DFT results

formula; symmetry; system; method; remark; result
Cd2SPo; I-42d; (110) surface, 4.4 Å film; HSEsol; -; ionization potential 6.0 eV
RbCl3; R-3m; Se(Cl) (4-fold site), 1 in every 24 substituted; DFT-HSE06; -; "M_tot per cell 1 μB; largest atomic spin magnetic moment 0.386 μB"
Ta6WC7 (0 0 1) surface; C2/m; slab thickness = 13.9 Å; WC; -; WF 3.7 eV
KTlI2 (11-20) surface; R-3m; slab thickness = 12.3 Å; DFT-PBEsol; -; electron affinity (EA) 2.4 eV
Ba2SrO3; Fddd; N(O) (site 1 of 2), 1 in every 12 substituted; DFT-PBEsol; -; energy of substitution 5.3 eV
MgPtIn4 (1 0 0) surface; I4/mcm; slab thickness = 3.4 Å; vdW-DF2; doubtful: it includes the strain energy of another functional's geometry; surface formation energy 0.3 J m⁻²
magnesium silicide (Mg2Si); P4/nmm; (1 0 0) face, slab thickness = 8.3 Å; DFT-HSE06; doubtful: it includes the strain energy of another functional's geometry; surface formation energy 0.7 J m⁻²
Hf3VTe8; R-3m; freestanding sheet, 1 layer thick; rev-vdW-DF2; -; WF 5.0 eV
WCo4Al; P-3m1; Fe(Co) (site 2 of 3), 1 in every 24 substituted; DFT-PBEsol; -; "unit-cell edge length a 4.620 Å; c-axis length 7.467 Å; mean dopant–neighbour distance over the 6 closest atoms 2.292 Å; lattice volume change on a per-atom basis -0.004 %"
Fr2VOF5 (1 0 0) surface; I4mm; slab thickness = 12.7 Å; DFT-HSE06; -; "nearest-neighbor distance averaged over all atoms 2.083 Å; distance between the top and bottom atomic planes of the slab 12.06 Å; minimum atomic pair distance r_min 1.589 Å"
SrPd2Al (11-20) surface; R-3m; slab thickness = 8.7 Å; DFT-r2SCAN; -; WF 3.6 eV
Ni2PbPtO6; R3; Nb(Pb), 1 in every 4 substituted; DFT-r2SCAN; -; "DOS near E_F (about ±0.4 eV) 0.210 states/eV per atom; M_tot per cell 0.002 μB; largest atomic spin magnetic moment 1.615 μB"
Ru2CoCu; P-6m2; -; HSEsol; doubtful; net magnetization 0.4 μ_B/atom
LaHBr2; P63/mmc; freestanding sheet, number of layers: 3; HSEsol; -; calculated energy gap 4.9 eV
InSe2; C2/m; sheet, 3 layers; HSE03; -; ionization potential 5.9 eV
Sr3Au2Ga4; C2/m; -; MACE-MPA-0 (machine-learned potential); -; cell volume per atom 25 Å³ per atom